compound  space group  system  functional  remark  ΔE_sub [eV]
Ti4ZnInO2  P-6m2  substitutional lead on the titanium site (PbTi) (site 1 of 2), 1/16 substitution  HSE06  -  2.6
Ti6Pt7Al16  Fm-3m  substitutional gallium on the aluminum site (GaAl) (13-fold site), 1/16 substitution  HSE06  -  0.6
rock-salt ScSe  Fm-3m  B substituting for Se, 1 in 16  SOGGA11  doubtful  1.8
Mg3Pb3P2TeO14  P321  substitutional silicon on the phosphorus site (SiP), 1/4 substitution  MACE-MPA-0 (machine-learned potential)  -  0.7
Be2Si2P3As  C2  Sn substituting for Si, 1 in 16  PET-OMat-S (machine-learned potential)  -  0.7
WC-type ZrTe  -  substitutional cadmium on the zirconium site (CdZr), 1/18 substitution  PET-OMAD-S (machine-learned potential)  -  2.3
TiTa3O6  R-3  substitutional phosphorus on the oxygen site (PO) (4-fold site), 1/24 substitution  PBEsol  -  5.2
auricupride (AuCu3)  -  substitutional silver on the copper site (AgCu), 1/24 substitution  HSE06  -  0.3
Sn6SiO8  I-4m2  Zn substituting for Sn, 1 in 12  r2SCAN  -  0.5
LaPdGa  P-6m2  substitutional mercury on the gallium site (HgGa), 1/12 substitution  SevenNet-0 (machine-learned potential)  -  0.5
Pd2AuAl  P4/mmm  substitutional cadmium on the palladium site (CdPd), 1/16 substitution  PET-MAD-S 1.6 (machine-learned potential)  -  1.0
Ca2Zn3Ga4Si  C222  substitutional mercury on the gallium site (HgGa) (site 2 of 3), 1/12 substitution  r2SCAN+SOC  doubtful: it includes the strain energy of another functional's geometry  0.3
YPd2Al3  P6/mmm  substitutional nickel on the aluminum site (NiAl), 1/18 substitution  r2SCAN+rVV10  -  0.8
MoNi5  F-43m  substitutional rhenium on the molybdenum site (ReMo), 1/4 substitution  r2SCAN  -  0.8
Sc3Cu2Ga9  C2/m  substitutional hafnium on the scandium site (HfSc) (next to 2 Cu and 10 Ga), 1/6 substitution  r2SCAN+SOC  doubtful: it includes the strain energy of another functional's geometry  0.9
Nb6Zn7  R-3m  substitutional gallium on the zinc site (GaZn) (6-fold site), 1/28 substitution  PBEsol  -  -0.6
Sr2AgCu3Sb4  C222  substitutional europium on the strontium site (EuSr), 1/6 substitution  PET-OMat-S (machine-learned potential)  -  0.0
Nb5C4N  R-3m  substitutional oxygen on the nitrogen site (ON), 1/4 substitution  MACE-MPA-0 (machine-learned potential)  -  -1.1
Pt2Si  P31m  substitutional tungsten on the platinum site (WPt) (4-fold site), 1/18 substitution  r2SCAN  doubtful: it includes the strain energy of another functional's geometry  2.6
Ba2HfSe4  P21/m  Ta substituting for Hf, 1 in 4  HSE06  doubtful: it includes the strain energy of another functional's geometry  2.4
Ti2WAl  P4/mmm  substitutional gallium on the aluminum site (GaAl), 1/8 substitution  r2SCAN  -  -0.2
SrAg2SiTe4  I222  substitutional indium on the silicon site (InSi), 1/4 substitution  r2SCAN  -  -0.6
CoCu2Al2  I4mm  Ni substituting for Co, 1 in 5  r2SCAN  -  -0.7
Y2Ni4Ge3Si  P-4m2  substitutional platinum on the nickel site (PtNi) (site 2 of 3), 1/16 substitution  PET-OMat-S (machine-learned potential)  -  -0.6
SrZn2P2  P-3m1  substitutional indium on the zinc site (InZn), 1/12 substitution  AM05  doubtful: it includes the strain energy of another functional's geometry  1.0
Ti6CuAl5  Cmmm  substitutional molybdenum on the titanium site (MoTi) (next to 6 Al, 2 Cu and 4 Ti), 1/18 substitution  PET-OMAD-S (machine-learned potential)  -  0.2
Zr10FeSb5  C2  Hf substituting for Zr (6-fold site), 1 in 20  HSE06  doubtful: it includes the strain energy of another functional's geometry  0.3
Ba2Ir3O9  I23  substitutional ruthenium on the iridium site (RuIr), 1/6 substitution  MACE-MPA-0 (machine-learned potential)  -  -0.5
La2GaAl7  P4mm  substitutional yttrium on the lanthanum site (YLa) (next to 12 Al and 4 Ga), 1/8 substitution  r2SCAN  -  0.6
SrMgHfPt2  I-4m2  substitutional palladium on the platinum site (PdPt), 1/10 substitution  HSE06  -  0.8
L12 PtCu3  -  substitutional silver on the platinum site (AgPt), 1/8 substitution  optB88-vdW  doubtful: it includes the strain energy of another functional's geometry  0.6
HfRu3C  Pm-3m  substitutional scandium on the hafnium site (ScHf), 1/8 substitution  PET-OMAD-S (machine-learned potential)  -  0.3